[r2SCAN] ScGaAu₂O₆ in P2/m, No. 10: mean nearest-neighbour (NN) distance of scandium for a coordination number of 4 = 2.018 Å, mean nearest-neighbour (NN) distance of gallium for a coordination number of 4 = 1.943 Å